First-principles data

| formula | symmetry | system | method | remark | lowest optical phonon at the zone centre (negative if imaginary) [cm⁻¹] |
|---|---|---|---|---|---|
| Zn3CdSiO6 | R3m | - | SevenNet-l3i5 (machine-learned potential) | - | -186.3 |
| Zr6SiAs2 | P-62m | - | PET-OMAD-S (machine-learned potential) | - | 93.54 |
| nickel platinum palladium silicide NiPt2PdSi4 | Pm | - | PET-OMat-S (machine-learned potential) | - | 51.96 |
| Fe7Ni2 | P-3m1 | - | SevenNet-l3i5 (machine-learned potential) | - | 99.84 |
| Ge3Bi6SbAs2 | C2/m | - | PET-MAD-S 1.6 (machine-learned potential) | - | -112.7 |
| Gd4BiSbC4 | P4/mmm | - | DFT (PBEsol) | - | -349.6 |
| C2N4O4S3 | C2/c | at 1.5 GPa | HSE06+D3(BJ) | - | 45.29 |
| Ag2MgC2O6 | R-3 | - | DFT (PBEsol) | - | 67.96 |
| scandium niobium antimonide Sc2NbSb | Ama2 | - | PET-OMAD-S (machine-learned potential) | - | 56.53 |
| vanadium cobalt germanide VCoGe | P4/nmm | - | PET-OMat-S (machine-learned potential) | - | 118.0 |
| C17H10N5O8Te4 | P-1 | - | rVV10 | - | 20.98 |
| intermetallic YZr4Mn5 | P4/mmm | - | PET-OMat-S (machine-learned potential) | - | 42.74 |
| CaMnAsH | P4/nmm | - | PET-OMat-S (machine-learned potential) | - | 116.2 |
| intermetallic MgVRh4Ga2 | P4/mmm | - | MACE-MPA-0 (machine-learned potential) | - | 95.70 |
| intermetallic CoAgNi6 | P2/m | - | EAM (force field) | - | 65.20 |
| NbCo2Pt | P4/mmm | - | DFT (PBEsol) | - | 130.4 |
| AgAlHfSe4 | I-4 | - | PET-OMAD-S (machine-learned potential) | - | 30.87 |
| Ca3Mn2CoRu3Sb6 | F222 | - | MACE-MPA-0 (machine-learned potential) | - | 23.86 |
| tin lead telluride Sn4PbTe5 | I4/m | - | PET-OMAD-S (machine-learned potential) | - | 26.60 |
| UV2 | Fd-3m | - | DFT (PBEsol) | - | 96.57 |
| Hg3SnSe2Te2 | Cmm2 | - | PET-MAD-S 1.6+D3(BJ) (machine-learned potential) | - | 14.65 |
| NiSrSb2O6 | R3 | - | PET-OMat-S (machine-learned potential) | - | 123.5 |
| C28H30O2S2 | P-1 | at 3 GPa | HSE06+D3(BJ) | doubtful: the cell isn't fully relaxed | 49.45 |
| intermetallic Ti5Ni4Al | P4/mmm | - | DFT (PBEsol) | - | 57.36 |